We ran r²SCAN+rVV10//rev-vdW-DF2 on MoF5 on CH3/Mo(110) at a precoverage of 7.1 CH3/nm² (surface cell area 1.12 nm²) (remark: the same calculation in rev-vdW-DF2 missed its lab check on clean surfaces; the layer rearranges into a higher form than its reference, and a lower one may exist; an adsorbed state may be short-lived; it may split as it lands) and found that its coverage-induced change in adsorption energy from the clean surface (positive if weaker) is 1.32 eV. We ran rev-vdW-DF2 on CH3CH2I(ads) on Ru(0001) with an initial acetylacetonate coverage of 2.5 per nm² (1.59 nm² cell, acac: acetylacetonate) (remark: this method missed its lab check on clean surfaces; the clean surface's cell may differ in width) and found that its coverage-induced change in adsorption energy from the clean surface (positive if weaker) is -0.18 eV. We ran r²SCAN+rVV10//rev-vdW-DF2 on CH3CHOH* on Rh(111) at an EtCp precoverage of 1.9 nm⁻² (surface cell area 1.57 nm²) (remark: the same calculation in rev-vdW-DF2 missed its lab check on clean surfaces; the slab's lower magnetic state isn't used; the clean surface's cell may differ in width) and found that its coverage-induced change in adsorption energy from the clean surface (positive if weaker) is 0.32 eV.